DFT results

Formula, Case, Theory, Remark, Result
"H-terminated Si(100)-(2×1), one H per surface dimer atom", "reaction Mo(cht)(CO)3 → Mo(cht)(CO)2* + CO (Mo(cht)(CO)3 = tricarbonyl(cycloheptatriene)molybdenum), 1.18 nm² supercell, gas pressure 10 Pa", transition-state theory on rev-vdW-DF2//r2SCAN+rVV10, this method missed its lab check on sticking probabilities; with estimated vibrations, "log10(r_net / s⁻¹) per site at 150 °C, competing reactions neglected -13.6; log10(r_net / s⁻¹) per site at 250 °C, competing reactions neglected -11.2; log10(r_net / s⁻¹) per site at 350 °C, competing reactions neglected -9.5; log10(r_net / s⁻¹) per site at 450 °C, competing reactions neglected -8.3"
gas-phase reaction AuMe3(NMe3) → AuMe3 + NMe3, -, CCSD(T)//PBE0-D3(BJ), -, enthalpy of bond dissociation at 298 K 124.3 kJ/mol
gaseous Ir(HCOO)(CO)4, -, ωB97X-D3(BJ), -, magnitude of the dipole moment 2.79 D
Ta(NH3)F* decomposition to TaF* and NH3* over the N-terminated (10-11) facet of epsilon-TaN, -, harmonic transition-state theory on r2SCAN+rVV10//rev-vdW-DF2, "the same calculation in rev-vdW-DF2 missed its lab check on barriers; the barrier may be too low, as DFT didn't follow the whole path; the saddle is mainly another motion than the bond's breaking", "log10(kf/s⁻¹) at 200 °C 9.1; log10(kf/s⁻¹) at 300 °C 9.7; log10(kf/s⁻¹) at 400 °C 10.1; log10(k_rev/s⁻¹) at 300 °C, per site at unit coverages 6.1"
the reaction CH2C* + O* → CHC* + OH* on Rh(111), -, harmonic transition-state theory on optB88-vdW//rev-vdW-DF2, the same calculation in rev-vdW-DF2 missed its lab check on barriers, "lg(kf/s⁻¹) at 200 °C, site-normalised, unit coverages -2.0; lg(kf/s⁻¹) at 300 °C, site-normalised, unit coverages 0.7; lg(kf/s⁻¹) at 400 °C, site-normalised, unit coverages 2.6; log10(k_rev/s⁻¹) at 300 °C, per site at unit coverages 6.0"
elementary step Pt(CH3)(CO)* → Pt(CH3)* + CO* on Si-terminated PtSi(011) (b < a < c setting), -, rev-vdW-DF2, -, breaking Pt-C bond distance at the TS 2.88 Å; modulus of the imaginary harmonic frequency of the transition structure on a rigid slab 79 cm-1; transition-state net Bader charge of the adsorbate -0.86 e; ZPE(TS) − ZPE(reactant state) -0.04 eV
gas-phase reaction Al(dmap)Cl2 → Al(CH3NCH2CH(CH3)O)Cl2 + CH3, dmap: 1-dimethylamino-2-propoxide, ωB97M(2)//PBE0-D3(BJ), not checked against measurements, molar reaction enthalpy at 298 K 342.3 kJ/mol
bare RuAl(110), "As atom (bonded to 3 H, and to Ru of the surface) of intact adsorbed AsH3, coverage 1.00 per nm²", r2SCAN+rVV10, "at best metastable, as a reacted form is lower", "internuclear distance of the arsenic-hydrogen bond 1.51 Å; adsorbate–surface As–Ru bond length 2.42 Å; height along the surface normal, measured from the adsorbate-free slab's topmost heavy atom 2.5 Å"
AlHCl adsorbed on Ni(111), -, rev-vdW-DF2, "some starts fell apart, so it may be short-lived", net atoms-in-molecules (AIM) charge of the adsorbate 0.62 e; adsorption-induced work function change at a coverage of one adsorbate per 0.85 nm² 0.08 eV; top harmonic vibrational frequency of the adsorbed species 1873 cm-1
aqueous ligand substitution [VO2(OH)2]⁻ + C2H5NO2 → [VO2(C2H4NO2)(OH)]⁻ + H2O, "ligand, in any protonation state: glycinate", ωB97M-V/SMD//B3LYP-D4 with no outer waters, "not checked against measurements, and ωB97M-V/SMD's mean absolute error on binding constants is 8.1 log units", log10(Keq) at T = 25 °C 0.7; ΔrG° at 25 °C -3.8 kJ/mol
O vacancy in amorphous In–Ga–Zn–O with a cation ratio In:Ga:Zn of 2:3:1, -, HSE06, a learned potential made the glass; not checked against measurements; the RPA puts such levels lower in energy, "std. dev. over samples of the +2/0 transition energy level, most stable site for each charge 0.09 eV"
a-In–Ga–Zn–O with cation ratio In:Ga:Zn = 3:2:1, "O atom (bonded to 2 In and 1 Ga; 3.30 Å from the defect) at interstitial H (charge +1; as a hydroxyl; nearest metals In at 2.4 Å, In at 2.6 Å, Ga at 2.6 Å, Ga at 2.6 Å and Zn at 2.7 Å)", LAK on r2SCAN geometries, such values missed their lab check; a learned potential made the glass, ¹⁷O quadrupolar coupling constant C_Q 4.45 MHz